First-principles data

Ca5Ni2N6 (I4/mmm)
functional: r2SCAN
atomic volume: 14.9 Å³/atom

Fr$_5$Pb$_2$F$_9$ (R32)
functional: r2SCAN
atomic volume: 27.4 Å³/atom

Ca$_2$ReTcO$_6$ (P2$_1$)
functional: r2SCAN
atomic volume: 11.2 Å³/atom

ordered CsSr$_{0.5}$Ca$_{0.5}$Bi (P$\bar{4}$m2)
functional: PBE
atomic volume: 48.9 Å³/atom

Mg$_3$Pd$_3$Sn$_4$ (Im$\bar{3}$m)
functional: r2SCAN
atomic volume: 21.0 Å³/atom

NiMn(TeO$_3$)$_2$ (P2$_1$/c)
functional: r2SCAN+U
atomic volume: 12.5 Å³/atom

CsCu$_2$F$_7$ (I4/mmm)
functional: r2SCAN
atomic volume: 14.2 Å³/atom

PtPb$_2$I (R$\bar{3}$m)
functional: r2SCAN
atomic volume: 29.9 Å³/atom

Tb$_2$AuGe$_6$ (Cm)
functional: r2SCAN
atomic volume: 20.7 Å³/atom

Ra(PF$_6$)$_2$ (C2)
functional: r2SCAN+rVV10
atomic volume: 13.5 Å³/atom

LuYCl$_6$ (Amm2)
functional: r2SCAN+rVV10
atomic volume: 23.3 Å³/atom

Na$_3$SbS$_3$ (R3m)
functional: r2SCAN
atomic volume: 26.1 Å³/atom

YHf$_4$TaGa$_4$ (P4/m)
functional: r2SCAN
atomic volume: 19.5 Å³/atom

Rb$_2$TlLuF$_6$ (P2$_1$)
functional: HSE06
atomic volume: 21.0 Å³/atom

SrRuO4 (Cmc21)
functional: r2SCAN
atomic volume: 13.9 Å³/atom

Na3Mg3As2P (P4/nmm)
functional: r2SCAN
atomic volume: 22.3 Å³/atom